Computed values

bare monoclinic HfO2(-111), surface Hf atom (bonded to H and 6 O; 0.9 Å below the adsorbate-free surface's top heavy atom; one of 2 alike) beside intact adsorbed SiH4, coverage 0.76 per nm²
functional: r²SCAN on r²SCAN+rVV10 geometries
remark: at best metastable, as a reacted form is lower
Bader charge on Hf in the ground state: 2.60 e
final-state partial charge on Hf from Bader analysis, including the charge of the core hole: 2.70 e
initial-state Hf 4f7/2 CLS range over like atoms (max − min): 0.14 eV